Computed values

We ran harmonic transition-state theory on rev-vdW-DF2 on the reaction Ir(C2H4)2(acac)* → Ir(CH3C(O)CC(CH3)O)(C2H4)2* + H* on Ir(211) precovered with 7.7 O per nm² (1.82 nm² cell, acac: acetylacetonate) (remark: this method missed its lab check on clean surfaces' barriers; may be too fast, as any rise to the separated fragments isn't counted) and found that its log10 of the forward rate constant in s⁻¹ at 200 °C is -3.5, its log10 of the forward rate constant in s⁻¹ at 300 °C is -0.8, its log10 of the forward rate constant in s⁻¹ at 400 °C is 1.1 and its log10 of the reactive uptake coefficient at 300 °C, excluding site blocking by the layer is -1.5.
When the reaction Ru(CH3C(CH2)CC(CH2)CH3)(dmpd)* → Ru(dmpd)* + CH3C(CH2)CC(CH2)CH3* on Ru(10-11) (dmpd: 2,4-dimethylpentadienyl) is calculated with harmonic transition-state theory on RPBE//rev-vdW-DF2 (remark: close to its periodic image, so may depend on the cell's size), the log10 of the forward rate constant in s⁻¹ at 200 °C is 9.0, the log10 of the forward rate constant in s⁻¹ at 300 °C is 9.8 and the log10 of the forward rate constant in s⁻¹ at 400 °C is 10.4.
We ran harmonic transition-state theory on optB88-vdW//rev-vdW-DF2 on the reaction Rh(CH2CHCHCH2)(Cp)* + O* → Rh(CH2CHCCH2)(Cp)* + OH* on Rh(211) precovered with 7.9 O per nm² (simulation cell of 1.78 nm² in the surface plane) (remark: the same calculation in rev-vdW-DF2 missed its lab check on clean surfaces' barriers; the layer rearranges into a higher form than its reference, and a lower one may exist; the barrier may be too high, as the path starts above the reactants' lowest state; may be too fast, as any rise to the separated fragments isn't counted) and found that its log10 of the forward reaction rate per site in s⁻¹ at unit coverages and 200 °C is -3.6, its log10 of the forward reaction rate per site in s⁻¹ at unit coverages and 300 °C is -0.7 and its log10 of the forward reaction rate per site in s⁻¹ at unit coverages and 400 °C is 1.4.
We ran harmonic transition-state theory on rev-vdW-DF2 on MoBr* dissociation to Mo* and Br* on the Mo(111) surface (remark: this method missed its lab check on barriers; only an estimate, as no saddle converged) and found that its log10 of the forward rate constant in s⁻¹ at 200 °C is 9.4, its log10 of the forward rate constant in s⁻¹ at 300 °C is 9.9, its log10 of the forward rate constant in s⁻¹ at 400 °C is 10.3 and its log10 of the reverse rate coefficient in s⁻¹ per surface site at 300 °C, for unit coverages of the reacting species is 9.9.